Simulation summary

HfO2, F migration by the vacancy mechanism, polar orthorhombic, on O's site, paired with a vacancy of O, charge +3
functional: RPA+ on r2SCAN's orbitals
remark: The guest and the vacancy have formal charges of one sign, so they may repel, and be kept together only by the definition; this method missed its lab check
migration barrier (along [0 0 1]): 0.63 eV

diamond-cubic C, Cu hopping between interstitial positions, charge state +1
functional: r2SCAN meta-GGA
remark: The lowest form's or the saddle's largest moves, in the smaller cell and then in HSE06, add up to over 0.8 Å, so HSE06's value is less sure
migration barrier (in all three dimensions): 0.04 eV

ordered crystalline ZnGaInO$_{4}$, Fe hopping between interstitial positions, charge state +3, unpaired electrons: 5
functional: r2SCAN meta-GGA
remark: this method missed its lab check
migration barrier (along [0 1 0]): 1.21 eV

Al2O3, Zn migration by the interstitial mechanism, θ-phase, charge 0
functional: CCSD(T) embedded in RPA+
remark: this method missed its lab check
migration barrier (along [0 1 0]): 0.53 eV

GaN, La hopping between interstitial positions, charge state +3
functional: HSE06 hybrid DFT
remark: In r2SCAN a form with the displaced host atom further from the guest, or the host further rearranged, lies up to 0.8 eV below the lowest compact form
migration barrier (within the (0 0 1) plane): 0.84 eV

SiC, Ar migration by the interstitial mechanism, 3C, charge 0
functional: CCSD(T) embedded in RPA+
remark: r2SCAN's value in the smaller cell, where this and the later corrections are taken, differs from the larger cell's by 0.23 eV; The region's orbitals weren't clearly set apart from the rest in both structures, so the two regions may not be alike; this method missed its lab check
migration barrier (in all three dimensions): 1.67 eV

BN, Pt migration by the interstitial mechanism, zinc-blende, charge 0
functional: RPA+ on r2SCAN's orbitals
remark: r2SCAN's own value at that k-point differs by 0.36 eV from that with the cell's usual sampling, so the defect's levels disperse or its state differs; this method missed its lab check
migration barrier (in all three dimensions): 4.11 eV

MgO (Fm-3m), Ni migration by the interstitial mechanism, rock-salt, charge +2, unpaired electrons: 2
functional: r2SCAN meta-GGA
migration barrier (in all three dimensions): 0.32 eV